Simulation summary

- RbBSe3 (P21/c), (010) surface, 18.4 Å film: GGA-PBE (remark: doubtful: it includes the strain energy of another functional's geometry) surface energy per unit area 0.07 J/m²
- GeBi2Te4 (R3m): LDA C13 28.52 GPa, C33 54.83 GPa, C44 37.49 GPa, Voigt-Reuss-Hill Poisson ratio ν_VRH 0.236
- In3GaAl2P6 (P3m1), neutral In monovacancy (VIn) (site 1 of 3), 36-atom supercell, elemental reference states: MACE-MPA-0 (machine-learned potential) energy of formation 2.79 eV
- BTO (Pm-3m): LDA highest zone-center phonon frequency of the computed cell 771.6 cm-1
- stannic oxide (0001) surface (P3221), film thickness 8.3 Å: MACE-MPA-0 (machine-learned potential) surface energy per unit area 0.30 J/m²
- BaAg2TiSe4 (001) surface (I222), film thickness 4.2 Å: GGA-PBEsol conduction band minimum below the vacuum level 4.05 eV
- CdMnBrCl3, sheet: GGA-PBEsol (remark: doubtful) hole effective mass (harmonic mean over directions) 1.329 m_0
- NaNbSeS (11-20) surface (P-6m2), film thickness 8.5 Å: HSEsol calculated bandgap energy 0.47 eV